Formula  Space group  System  Method  Remark  Result
TiTe  No. 129  neutral vacancy on the Ti sublattice, periodic cell with 32 atoms  r2SCAN+D3(BJ)  -  avg. 1NN radial relaxation around the defect (+ outward, − inward) -0.024 Å; largest displacement of a host atom 0.190 Å
UCoAs2  No. 129  neutral Co-on-U antisite, periodic cell with 32 atoms  DFT (PBEsol)  doubtful  avg. 1NN radial relaxation around the defect (+ outward, − inward) -0.053 Å; largest displacement of a host atom 0.195 Å
AgCuZn2  No. 119  neutral vacancy on the Zn sublattice (site 2 of 2), periodic cell with 36 atoms  DFT (r2SCAN)  -  avg. 1NN radial relaxation around the defect (+ outward, − inward) -0.057 Å; largest displacement of a host atom 0.318 Å
AgSn2TeSe3  R-3m  neutral Sn-on-Se antisite, 28-atom cell  DFT (r2SCAN)  -  avg. 1NN radial relaxation around the defect (+ outward, − inward) 0.065 Å; largest displacement of a host atom 0.290 Å
LaIrRhSnP  P4/nmm  neutral La vacancy, 30-atom cell  DFT (r2SCAN)  -  avg. 1NN radial relaxation around the defect (+ outward, − inward) -0.020 Å; largest displacement of a host atom 0.057 Å
Hf2MoGa5  I4/mmm  neutral Ga-on-Mo antisite, 32-atom cell  DFT (r2SCAN)  -  avg. 1NN radial relaxation around the defect (+ outward, − inward) 0.055 Å; largest displacement of a host atom 0.126 Å
SnGe5Si8  No. 160  neutral vacancy on the Si sublattice (site 8 of 8), periodic cell with 42 atoms  DFT (r2SCAN)  doubtful: a label or description may not fit the structure that was computed  avg. 1NN radial relaxation around the defect (+ outward, − inward) -0.536 Å
Ca2Cu4ZnSi3  No. 115  neutral vacancy on the Si sublattice (4-fold site), periodic cell with 30 atoms  DFT (r2SCAN)  -  avg. 1NN radial relaxation around the defect (+ outward, − inward) 0.086 Å; largest displacement of a host atom 0.131 Å
Zr2MnPt9  P4/mmm  neutral Zr-on-Pt antisite (site 1 of 4), 24-atom cell  DFT (r2SCAN)  -  avg. 1NN radial relaxation around the defect (+ outward, − inward) 0.002 Å; largest displacement of a host atom 0.058 Å
Na3InP2O8  No. 12  neutral vacancy on the O sublattice (site 1 of 3), periodic cell with 42 atoms  DFT (r2SCAN)  -  avg. 1NN radial relaxation around the defect (+ outward, − inward) -0.188 Å; largest displacement of a host atom 0.240 Å
Pd13Sn2  No. 2  neutral vacancy on the Pd sublattice (site 3 of 7), periodic cell with 30 atoms  DFT (r2SCAN)  -  avg. 1NN radial relaxation around the defect (+ outward, − inward) -0.044 Å; largest displacement of a host atom 0.078 Å
Ti3VPdSi3  No. 6  neutral vacancy on the Pd sublattice, periodic cell with 32 atoms  DFT (r2SCAN)  -  avg. 1NN radial relaxation around the defect (+ outward, − inward) -0.077 Å; largest displacement of a host atom 0.473 Å